DFT results

Crystal	Symmetry	Case	measured	Functional	Calculated electronic band gap [eV]
InCl₂Br	C2/m, monoclinic	+4.5% shear strain between [010] and [001]	-	HISS	4.88
ZnHgWO4	Cc	-	-	DFT-HSE06	2.84
NiGe	P4/nmm, tetragonal	-4.5% biaxial strain in the (110) plane	-	HISS	0.00
1T-TiS₂	-	+3.6% shear strain between [1-100] and [11-20]	unstrained TiS2 (C6, P-3m1): optical gap = 0.7 eV (298 K, Ti1+xS2, x near 0)	rVV10	0.00
SrCaAl4Pt2Pb2	Amm2	-	-	rev-vdW-DF2	0.00
AlHg₂LiSe₄	I4̄, tetragonal	-	-	OFR2	1.15
Ga₃Pb₃Ge₂SbO₁₄	P321, trigonal	-	-	DFT-HSE06	3.89
ordered In₀.₅Al₀.₂₅Ga₀.₂₅Se	P1, triclinic	+1.6% biaxial strain in the (001) plane	-	sX-LDA	0.72
MnFe₃B₂	Fmm2, orthorhombic	-	-	HISS	0.00
ordered Mg₀.₅Zn₀.₅Sc₂O₄	R3m, rhombohedral	-	-	SCAN+rVV10	4.43
NiPt₂CoSi₂	R3m, rhombohedral	+1.5% biaxial strain in the (0001) plane	-	DFT-HSE06	0.00
AlSc₂N₃	P3̄m1, trigonal	+0.8% biaxial strain in the (0001) plane	-	DFT-HSE06	1.42
Ga₄BAs₅	R3m, rhombohedral	+0.5% uniaxial strain along [11-20]	-	DFT-HSE06	0.60
SnOsNbLi	F4̄3m, cubic	-	-	DFT-PBEsol	0.30
ZrVBi	I4/mmm	-	-	DFT-HSE06	0.00
half-Heusler MgLiAs	-	-	-	PBE0@PBE	2.57
Bi₃Au₂CuCa₆	Immm, orthorhombic	-	-	LDA (VWN)	0.00
ordered Zn₀.₅Hg₀.₅InF₅	P1̄, triclinic	-	-	DFT-PBEsol	2.19
Hf₃Ba₄O₁₀	I4/mmm, tetragonal	at 4 GPa	-	r2SCAN0	6.34
B3 AlSb	-	-3.6% biaxial strain in the (001) plane, other dimensions held	unstrained AlSb (zincblende, F-43m): band gap = 1.62 eV	DFT-HSE06	1.52
PtSnS₂Se₂	C2, monoclinic	-	-	DFT-HSE06	0.32
V₂O₅	P1̄, triclinic	at 6 GPa	V2O5 (Pmmn) at ambient pressure: band gap = 2.23 eV	evGW0@r2SCAN	3.36
CdZn4Se4Te	R3m	at 1 GPa	-	DFT-PBEsol	0.00
Mg₂SbN₃	Cmc2₁, orthorhombic	on the lattice of Mg2AsN3	-	DFT-HSE06	3.18
WCo	Pmma	+0.75% biaxial strain in the (001) plane	-	DFT-PBEsol	0.00
CdLiKSe₂	I4̄m2, tetragonal	on the lattice of KLiMgSe2	-	GW (G0W0 from r2SCAN)	2.79
Al3P2N	P-4m2	-	-	r2SCAN+D4	1.81
ordered Sr₀.₇₅Ca₀.₂₅S	Cmmm, orthorhombic	-	-	r2SCAN+D3(BJ)+SOC	2.80
BiYS₃	P2₁/m, monoclinic	-	-	DFT-PBEsol	0.81
AuIn₂ScO₆	P1̄, triclinic	-	-	DD-RSH-CAM	4.27
Nb4InAlC2	P-6m2	-	-	DFT-HSE06	0.00
Mg5ZnO6	P-3m1	+1.5% biaxial strain in the (0001) plane	-	DFT (LDA)	3.47